Formula; Case; Theory; Site-projected magnetic moment of the O (atomic spheres) at 4.81 fs [μB]; Site-projected magnetic moment of the O (atomic spheres) at 10.15 fs [μB]; Site-projected magnetic moment of the O (atomic spheres) at 15.52 fs [μB]; Site-projected magnetic moment of the O (atomic spheres) at 23.76 fs [μB]; Site-projected magnetic moment of the O (atomic spheres) at 33.86 fs [μB]; Site-projected magnetic moment of the O (atomic spheres) at 43.55 fs [μB]
pristine monoclinic HfO2(-111); recoil ejection of O from the surface, one trajectory with 10.77 eV imparted along the outward normal to O lying 0.46 Å below the uppermost atom and held to the surface by 3 O-Hf bonds, 1.31 nm² surface cell at 0 K; r²SCAN molecular dynamics; 0.00; 0.00; 0.00; 0.67; 1.10; 1.19